Compound, Space group, Case, Theory, Remark, Result
rutile GeO2, P4_2/mnm, "point defect Hg_Ge, charge +1, spin 1/2, about D2h symmetry, nucleus: Ge with 6 O at 1.84 to 1.92 Å, 2.96 Å from the atom with the most spin, mean of 2 alike", DD-PBE0 on HSE06 geometries, -, ⁷³Ge quadrupolar coupling constant -20.6 MHz; Voronoi atomic spin population ρ 0.000 electrons
clean W(110) surface, -, "C atom (bonded to 3 H and C) of intact adsorbed RuCpEt(CO)2, coverage = 0.88/nm2", r2SCAN ΔSCF on r2SCAN+rVV10 geometries, "its lab check passed, but had no case like this", BE(C 1s) relative to the Fermi edge with single-line experimental calibration 284.56 eV
"the first intermediate in the aqueous cleavage of the Si-Si bond of SiH(OH)-Si on an edge of a ten-atom cage cut from silicon and capped with H, as on a (100) face (a cluster model of silicon) by water (helped by H3PO4)", -, "3 further explicit waters, etchant at 1 mol/L, associative path; at this point: adduct", B3LYP-D4/C-PCM, -, Si(central)–Si(leaving) bond length 2.513 Å
6-layer stack of BN in Ab Ca Ab Bc Ab Bc stacking, -, "anion positions in capital letters, lowest atomic plane first", rev-vdW-DF2 with spin-orbit coupling, not checked against measurements, "valence-band maximum (VBM) energy referenced to the upper vacuum level, at a fraction 0.98 of the path from Γ to K -5.810 eV; wavefunction weight on layer 1 from the bottom at the valence band edge E_v 5 %; wavefunction weight on layer 2 from the bottom at the valence band edge E_v 93 %; wavefunction weight on layer 3 from the bottom at the valence band edge E_v 2 %; wavefunction weight on layer 4 from the bottom at the valence band edge E_v 0.00 %; wavefunction weight on layer 5 from the bottom at the valence band edge E_v 0.00 %"
"hydroxylated monoclinic ZrO2(001), with 7.5 bridging OH per nm²", -, "C atom (in C6H16HfN2; bonded to 3 H and C; C-C 1.53 Å) of the adsorbed product of the step O-H* + O-Hf(NEtMe)3* → (O)2Hf(NEtMe)2* + HNEtMe (earlier: Hf(NEtMe)4 binds at O-H and loses NEtMe as HNEtMe), coverage 0.93 per nm²", r2SCAN ΔSCF on r2SCAN+rVV10 geometries, not checked against measurements; the product may have lower forms, C 1s core-level shift (CLS) relative to the C atom with 3 H and one C as nearest neighbors in the free Hf(NEtMe)4 molecule -0.72 eV; ΔE_IS(C 1s) vs. C bonded to 3 H and C in gaseous Hf(NEtMe)4 0.23 eV; final-state part of the C 1s binding-energy shift vs. C bonded to 3 H and C in gas-phase Hf(NEtMe)4 -0.95 eV
"Ni/Cu(110) (single adatom, 1.5% biaxial compression)", -, -, transition-state theory on PBEsol with r2SCAN+rVV10's prefactor, "not checked against measurements; the prefactor is assumed, and may be tenfold off", exchange frequency per pathway with a surface atom at 25 °C 3.3e+07 s⁻¹; exchange frequency per pathway with a surface atom at 100 °C 3.6e+08 s⁻¹; exchange frequency per pathway with a surface atom at 250 °C 5.6e+09 s⁻¹; exchange frequency per pathway with a surface atom at 400 °C 2.6e+10 s⁻¹
BH2 adsorbed on Ir(111) precovered with 1.9 hfac per nm², -, "1.61 nm² cell, hfac: hexafluoroacetylacetonate", r2SCAN+rVV10//rev-vdW-DF2, the same calculation in rev-vdW-DF2 missed its lab check on clean surfaces; the clean surface's cell may differ in width, ΔE_ads relative to the clean surface (positive = weaker adsorption) 0.10 eV
amorphous In-Ga-Zn-O (In:Ga:Zn = 10:1:1), -, "O atom (bonded to 4 In at 2.06 to 2.38 Å), no defects, quench #6", r2SCAN with semicore states, such values missed their lab check; a learned potential made the glass, NQCC C_Q for ¹⁷O 3.19 MHz
"freestanding HfO2 membrane with (101) faces and 8 cation layers, derived from the polar oIII polymorph (Pca2_1)", -, "c as the polar axis, uptake of 5 H2O per surface in a 36 Å² cell", one-shot HSE06 on r2SCAN+rVV10 orbitals and geometries, not checked against measurements; includes the effect of the field from its faces' net charge, "surface excess energy per unit area relative to the parent crystal and gaseous H2O at 0 K, averaged over both sides -0.427 J m⁻²; E_form from bulk monoclinic P21/c and free molecular H2O at 0 K -49.3 meV per cation"
amorphous indium-gallium oxide (1:5 In:Ga), -, "O atom (bonded to 2 In and 1 Ga; 2.87 Å from the defect) at an O vacancy holding one H (charge +1; as H on metal; the missing O was bonded to 1 In and 2 Ga; nearest metals Ga at 1.6 Å, Ga at 2.0 Å, In at 2.5 Å, Ga at 3.3 Å and Ga at 3.6 Å)", LAK on r2SCAN geometries, such values missed their lab check; a learned potential made the glass, NQCC C_Q for ¹⁷O 4.31 MHz
the 180° domain wall on (11-20) in wurtzite Zn0.750Be0.250O, -, "the armchair inversion boundary, one random arrangement of 240 sites", HSE06 on r2SCAN+rVV10 geometries, not checked against measurements, E_DW 169 mJ/m²; mean barrier for uniform one-step translation of the domain wall without kinks or nuclei 184 mJ/m²
bare α-Al2O3(0001), -, "F atom (in F3S; bonded to S; F-S 1.56 Å; one of 2 alike) of reacted SF4 (split into F3S (on O) and F (on Al)), coverage 0.73 per nm²", r2SCAN+rVV10, other products may be lower, height relative to the topmost heavy atom of the surface before adsorption 2.0 Å